{"compound": "Al(C2H5)3Cl* fragmentation step giving Al(C2H5)2Cl* + C2H5* on a RhAl(110) slab with an Al/Rh mixed termination", "method": "rev-vdW-DF2", "remark": "this method missed its lab check", "transition-state energy relative to the adsorbed reactant [eV]": 0.18}
{"compound": "bond scission of adsorbed N2O that gives N2* and O* on iridium (111)", "method": "rev-vdW-DF2", "remark": "this method missed its lab check", "transition-state energy relative to the adsorbed reactant [eV]": 0.03, "ETS relative to the gas-phase reactant [eV]": -0.53}
{"compound": "CH2NCH_ad → CH2NC_ad + H_ad on δ-Ni2Si (100) (Ni-terminated, axes b < a < c)", "method": "optB88-vdW//rev-vdW-DF2", "remark": "the same calculation in rev-vdW-DF2 missed its lab check", "transition-state energy relative to the adsorbed reactant [eV]": 1.01}
{"compound": "reaction Ti(N(CH3)2)2Cl* → Ti(N(CH3)2)2* + Cl* on Si-terminated C54-TiSi2(111)", "method": "RPBE//rev-vdW-DF2", "transition-state energy relative to the adsorbed reactant [eV]": 0.53}